Calculated properties

We ran r2SCAN+rVV10//rev-vdW-DF2 on the surface reaction CHOH* → HCO* + H* on the Si-terminated MnP-type RhSi(011) surface (axes b < a < c) (remark: the same calculation in rev-vdW-DF2 missed its lab check) and found that its activation barrier from the adsorbed reactant is 0.51 eV.
When the gas-phase reaction YEtCl2 → YCl2 + Et is calculated with a collision-limit estimate on r2SCAN-D4//PBE0-D3(BJ) (remark: not checked against measurements), the log10 of an upper bound on the high-pressure rate constant in s⁻¹ (200 °C) is -9.3, the log10 of an upper bound on the high-pressure rate constant in s⁻¹ (300 °C) is -4.3 and the log10 of an upper bound on the high-pressure rate constant in s⁻¹ (400 °C) is -0.8.
When NH3 adsorbed on Mo(110) precovered with 1.7 PhEt per nm² (1.75 nm² cell, PhEt: ethylbenzene) is calculated with r2SCAN+rVV10//rev-vdW-DF2 (remark: the same calculation in rev-vdW-DF2 missed its lab check on clean surfaces; the search may have missed a lower arrangement of the layer; the clean surface's cell may differ in width), the change in adsorption energy from the clean surface (positive if weaker) is 0.29 eV.
We ran r2SCAN-D4//ωB97X-D3(BJ) on the gas-phase dissociation Si(OH) → Si + OH (remark: not checked against measurements) and found that its bond dissociation energy at 0 K is 4.97 eV.
We ran r2SCAN-D4//ωB97X-D3(BJ) on dissociative electron attachment to gas-phase RuO2(OH)2 producing RuO2(OH)⁻ and OH (remark: not checked against measurements) and found that its thermochemical threshold energy at 0 K is 0.49 eV.
When the reaction Al(N(CH3)2)(CH3)* → Al(N(CH3)2)* + CH3* on Al-terminated Al3Ta(110) is calculated with RPBE//rev-vdW-DF2 (remark: this method puts whole depositions too far uphill), the reaction energy (each species adsorbed separately) is 0.78 eV.
We ran DFT-HSE06 on B on Si's site next to interstitial H in HfSiO4 (I41/amd) (in its lowest form at each charge) (remark: not checked against measurements) and found that its change in formation energy at a hydrostatic volume change of -1.5% (charge 0) is -60 meV, its change in formation energy at a hydrostatic volume change of +1.5% (charge 0) is 46 meV, its change in formation energy at -2% biaxial strain in the (001) plane (charge 0) is -45 meV, its change in formation energy at +2% biaxial strain in the (001) plane (charge 0) is -21 meV, its change in formation energy at -1% strain under uniaxial stress along [100] in the most favourable orientation (charge 0) is -45 meV and its change in formation energy at +1% strain under uniaxial stress along [100] in the most favourable orientation (charge 0) is -40 meV.
We ran ωB97M-V//ωB97X-D3(BJ) on the gas-phase dissociative ionization e⁻ + GeMe(OMe)2 → GeMe(OMe) + OCH3⁺ (rearranged) + 2 e⁻ (remark: not checked against measurements) and found that its thermochemical threshold energy at 0 K is 9.21 eV.
We ran DFT-r2SCAN on Ga on Si's site next to interstitial C in 4H-SiC (P63mc) (4H polytype, charge +1, Cs symmetry, local vibrational mode: the only one, mainly a stretch of C-C) and found that its harmonic wavenumber is 1852 cm-1, its harmonic wavenumber (¹³C in place of ¹²C at the defect's C) is 1815 cm-1 and its harmonic wavenumber (¹³C in place of ¹²C at a C 1.25 Å from the defect's C) is 1817 cm-1.
We ran r2SCAN on r2SCAN+rVV10 geometries on an O atom (bonded to C, and to Al of the surface; accepting an H bond from O) of intact adsorbed acetylacetone (enol) on bare, unpassivated (0001) surface of the α polymorph of Al2O3 (at a coverage of 0.73/nm²) (remark: at best metastable, as a reacted form is lower) and found that its Bader charge of O (ground state) is -1.31 e.
When substitutional N at a site 1.8 Å below the Rh(100) surface (optimized geometry has N off its nominal site) is calculated with RPBE on rescaled rev-vdW-DF2 geometries (remark: the same calculation in rev-vdW-DF2 missed its lab check on pure metals), the substitution energy (N taken from gaseous NH3 minus 3/2 H2, Rh returned to solid Rh) is 1.73 eV and the segregation energy (from the like site 3.7 Å deep, negative if this site is favored) is -2.02 eV.
When S substituting for W at the (112) coherent twin boundary in W (tungsten) (Im-3m) is calculated with PBEsol on r2SCAN geometries (remark: not checked against measurements; the reference site may not be converged; a lower structure may be missing), the segregation energy (on the site nearest the fault plane, negative if bound) is -0.081 eV and the segregation energy (on the lowest site near the fault, negative if bound) is -0.581 eV.
We ran B3LYP-D4/C-PCM with no outer waters on the aqueous species Cd(C6H5N3)(H2O)5²⁺ (octahedral, singlet, ligand bound by 1 ring N, protonated at ring N; ligand, in any protonation state: benzotriazole) and found that its highest harmonic wavenumber is 3828 cm-1.
When an ordered alloy formed by replacing 1 out of every 16 Si atoms with B in Si (silicon) (Fd-3m) (electrically neutral F-43m cell of Si15B, shear loading along [11-2] on (111), fully relaxed apart from the imposed shear) is calculated with DFT-r2SCAN, the true shear stress (at 1.4% shear strain) is 0.73 GPa, the true shear stress (at 3.5% shear strain) is 1.75 GPa, the true shear stress (at 7% shear strain) is 3.44 GPa, the true shear stress (at 10.5% shear strain) is 5.02 GPa, the true shear stress (at 14% shear strain) is 6.45 GPa and the true shear stress (at 17.5% shear strain) is 7.69 GPa.
When the reaction Ru(EtCp)2 → C14H17Ru* + H* (by C-H scission, on the surface's metal atoms; Ru(EtCp)2 = bis(ethylcyclopentadienyl)ruthenium) at a full inhibitor layer of (dimethylamino)trimethylsilane (bound by SiMe3(NMe2) + H* → SiC3H9* + C2H7N; 2.5 per nm²), less one molecule per cell, on amorphous RuO2 film on Ru(0001) bearing 3.8 OH/nm² (model of the native oxide on Ru) (at a gas pressure of 10 Pa, in a 1.57 nm² simulation cell) is calculated with transition-state theory on rev-vdW-DF2//r2SCAN+rVV10 (remark: not checked against measurements; from a constrained structure, not a true saddle; its electronic state is in doubt; one patch of a glass that a learned potential made; with estimated vibrations), the Arrhenius activation energy of the reaction from the adsorbed state (250 °C) is 0.82 eV, the log10 of the rate constant of the reaction from the adsorbed state in s⁻¹ (250 °C) is 4.7 and the log10 of the forward rate per site in s⁻¹, ignoring the reverse reaction (250 °C) is -3.2.
When an O atom (bonded to 1 Ga and 3 Zn; 3.59 Å from the defect) at interstitial H (charge -1; as H on metal; nearest metals Ga at 1.6 Å, Zn at 2.0 Å, Ga at 2.7 Å, Ga at 2.8 Å and Zn at 3.0 Å) in amorphous InGaZnO4 (cooled at 3 K/ps) is calculated with HSE06 on r2SCAN geometries (remark: such values missed their lab check; a learned potential made the glass; usually not the lowest form at this charge), the quadrupole coupling C_Q of ¹⁷O is 3.40 MHz.
We ran r2SCAN+rVV10 on the reaction Mo(CO)6 → Mo(CO)5* + CO on amorphous SiO2 bearing 4.1 fluorine atoms per square nanometer (1.45 nm² supercell) (remark: not checked against measurements; one patch of a glass that a learned potential made; the slab has a lower form) and found that its reaction energy (from the separated reactants to the adsorbed products) is 0.88 eV, its reaction energy (from the separated reactants to the separated products) is 1.01 eV and its desorption energy of the gaseous product is 0.13 eV.
We ran harmonic transition-state theory on rev-vdW-DF2 on the reaction CHCHO* → C2H2* + O* on Cu(111) (remark: this method missed its lab check on barriers) and found that its log10 of the forward rate constant in s⁻¹ (200 °C) is -4.4, its log10 of the forward rate constant in s⁻¹ (300 °C) is -1.5, its log10 of the forward rate constant in s⁻¹ (400 °C) is 0.7 and its log10 of the backward rate constant in s⁻¹ (300 °C, per site at unit coverages) is 3.6.
When polar orthorhombic HfO2 (space group Pca2₁) (film orientation (111), biaxial strain ε = +1%) is calculated with r2SCAN+rVV10 (remark: not checked against measurements), the mean static permittivity (at fixed strain) is 21.8, the static permittivity normal to the film (at fixed strain) is 21.1, the mean optical permittivity is 4.73, the static permittivity along the long axis a (at fixed strain) is 19.3, the static permittivity along b (at fixed strain) is 23.9 and the static permittivity along the polar axis c (at fixed strain) is 22.3.
We ran DFT-r2SCAN on interstitial H in amorphous In-Sn-Zn-O with an In:Sn:Zn atomic ratio of 3:1:2 (-1 charge state, OH with O bonded to In×3 (2.15/2.16/2.54 Å), d(H···O) = 1.92 Å to the next O) (remark: a learned potential made the glass; this method's wavenumbers just missed their lab check) and found that its harmonic O-H stretch wavenumber is 3354 cm-1, its O-H bond length is 0.984 Å and its Bader charge of H is 0.61 e.
We ran DFT-r2SCAN on a Zn atom (bonded to 4 O; 2.52 Å from the defect) at interstitial H (charge -1; as a hydroxyl; nearest metals Zn at 2.4 Å, Zn at 2.5 Å, In at 2.6 Å, In at 2.6 Å and In at 2.8 Å) in a-InZnO (In:Zn = 1:2) (remark: not checked against measurements; a learned potential made the glass; it may ionize in a larger cell; metals trap two of the electrons, and in HSE06 such forms are almost never as stable as charge +1; includes a lasting rearrangement of the glass; without the cell's charged background, about 0.2 eV higher per unit of positive charge; with the core hole its sign may differ) and found that its initial-state Zn 1s binding-energy shift (relative to its element's mean in the defect-free film) is -0.09 eV and its initial-state Zn 1s binding-energy shift (relative to the same atom without the defect) is -0.28 eV.
We ran LAK on r2SCAN geometries on an O atom (bonded to 1 In, 1 Ga and 2 Zn; 2.72 Å from the defect) at interstitial H (charge +1; as a hydroxyl; nearest metals Zn at 2.4 Å, In at 2.4 Å, Zn at 2.5 Å, Zn at 2.7 Å and Zn at 2.7 Å) in amorphous In-Ga-Zn oxide (In:Ga:Zn = 1:3:2) (remark: such values missed their lab check; a learned potential made the glass; the sign means little, as η is near 1) and found that its quadrupole coupling C_Q of ¹⁷O is -2.74 MHz.
We ran DFT-HSE06 on Al on Ti's site next to a vacancy of O in anatase TiO2 (I41/amd) (charge +2, spin 1/2, about C1 symmetry, nucleus: Al with 5 O at 1.77 to 1.86 Å, part of the defect, 5.69 Å from the atom with the most spin) (remark: the defect's images may have set the spin's place) and found that its quadrupole coupling eQVzz/h of ²⁷Al is 7.33 MHz, its field-gradient asymmetry η is 0.49 and its net spin on the atom (in its Voronoi cell) is 0.000 electrons.
When the removal of one surface atom as GeI(g) on Si0.5Ge0.5(100)-(2×1), with one H on each dimer atom, after replacing 1.6 H per nm² by I (1.23 nm² cell) is calculated with RPBE//r2SCAN+rVV10 (remark: not checked against measurements; an upper bound; one random arrangement of the alloy), the removal energy (at the easiest site found, with any ligands taken from the surface) is 4.02 eV.
When the gas-phase protolysis SiH2Cl2 + HCOOH → SiH2ClOCHO + HCl is calculated with ωB97X-D3(BJ), the activation entropy at 298 K and 1 bar (from separated reactants, singlet path) is -172.3 J/(mol K) and the zero-point contribution to the activation enthalpy (from separated reactants, singlet path) is 5.6 kJ/mol.
When a Si atom (bonded to 1 O at 1.64 Å and 2 Si at 2.35 to 2.37 Å; 1.7 Å from the defect's centre; 0.5 Å into the Si from the interface) at an O vacancy (charge +1; spin moment 1 μB; 0.9 Å into the amorphous HfO2 from the interface) in a stack of HfO2/Si(001) interface is calculated with DFT-HSE06 (remark: one small model of the interface), the intrinsic-atomic-orbital (IAO) charge of Si (ground state) is 0.48 e.
We ran rev-vdW-DF2 on WOI3(a) → WOI2(a) + I(a) on the Si-terminated (112) face of the tetragonal polymorph of WSi2 (remark: the surface itself rearranges) and found that its W-I distance in the transition state (breaking bond) is 3.25 Å, its magnitude of the transition state's imaginary frequency (rigid slab) is 19 cm-1, its net Bader charge on the adsorbate in the transition state is -1.68 e and its zero-point correction to the forward barrier is 0.00 eV.
When an isolated neutral Cu–Zr atom pair (zero of energy at infinitely separated atoms, lowest electronic state obtained) is calculated with scalar-relativistic r2SCAN (remark: not checked against measurements; r2SCAN's free Zr atom has a configuration that isn't the lowest in CCSD(T)), the interaction energy (1.5 Å apart) is 9.988 eV, the interaction energy (1.6 Å apart) is 5.769 eV, the interaction energy (1.8 Å apart) is 1.247 eV, the interaction energy (2 Å apart) is -0.887 eV and the interaction energy (2.2 Å apart) is -1.807 eV.
When an In atom (with a share of the trapped electrons; neighbours O at 2.16, 2.17, 2.20 and 2.25 Å; H at 2.32 Å; nearest metal In at 2.88 Å; 2.04 Å from the defect) at an O vacancy holding one H (charge -1; as H on metal; the missing O was bonded to 2 In, 1 Ga and 1 Zn; nearest metals Zn at 1.9 Å, In at 2.0 Å, In at 2.5 Å, Ga at 2.6 Å and Zn at 3.2 Å) in amorphous In-Ga-Zn oxide (In:Ga:Zn = 2:1:2) is calculated with DFT-r2SCAN (remark: not checked against measurements; a learned potential made the glass; metals trap two of the electrons, and in HSE06 such forms are almost never as stable as charge +1; without the cell's charged background, about 0.2 eV higher per unit of positive charge; with the core hole its sign may differ), the initial-state In 1s binding-energy shift (relative to its element's mean in the defect-free film) is 0.50 eV and the initial-state In 1s binding-energy shift (relative to the same atom without the defect) is 0.32 eV.
We ran r2SCAN on HSE06 geometries on the (Va_O–H_i) defect complex in monoclinic zirconia (P2_1/c) (charge -2, spin 1/2, on the O site with 4 Zr at a mean 2.21 Å, about C1 symmetry, nucleus: O with 4 Zr at 2.13 to 2.29 Å, 2.29 Å from the atom with the most spin) and found that its quadrupole coupling eQVzz/h of ¹⁷O is -0.58 MHz and its net spin on the atom (in its Voronoi cell) is 0.039 electrons.
We ran DFT-HSE06 on a threefold-coordinated Ge atom with one dangling bond and three Ge neighbours, near the interface between HfO2 and Ge(001) (0.4 Å deep in Ge, interface 1, top HfO2/Ge(001) interface) (remark: one site in one model; one charge is only metastable; a nearby site is lower; a lower state of another sort isn't counted; this method failed its lab check on Si and SiC) and found that its transition level above valence band of Ge (+1/0) is -0.27 eV, its transition level below conduction band of Ge (+1/0) is 0.93 eV, its transition level above valence band of amorphous HfO2 (+1/0) is 1.62 eV and its transition level below conduction band of amorphous HfO2 (+1/0) is 3.94 eV.
When a vacancy of S beside a vacancy of S across the layer in free-standing monolayer 2H-WS2 is calculated with rev-vdW-DF2 (remark: not checked against measurements), the formation energy when neutral (from α-S) is 5.67 eV, the formation energy when neutral (W-rich) is 3.18 eV and the formation energy when neutral (S-rich) is 5.67 eV.